DFT results

| Crystal | Symmetry | System | Theory | Computed band gap E$_g$ [eV] |
|---|---|---|---|---|
| HfZrTi2Ni4Ge4 | Pm | +1.12% shear strain between [010] and [001] | hybrid DFT (HSE06) | 0.76 |
| dipotassium disulfide | #194 | - | WC | 1.52 |
| MoPd$_4$ | #87 | - | hybrid DFT (HSE06) | 0.00 |
| Pt$_3$Cd | #65 | on the lattice of Pt3In | DFT (LDA) | 0.00 |